PbSn2HgSe4 (Cmmm) / HSEsol (remark: doubtful: it includes the strain energy of another functional's geometry) / total energy with respect to the P2/m-ordered phase: -6.366 meV atom⁻¹
ZrPtS4 (P2/c) / MACE-MPA-0+D3(BJ) (machine-learned potential) / total energy with respect to the P2/m-ordered phase: -16.78 meV atom⁻¹
ordered GaSe0.5S0.5 (R3m), R3m configuration, 33% heteroatomic pairs / HSE06+D3 / total energy with respect to the P2/m-ordered phase: 6.350 meV atom⁻¹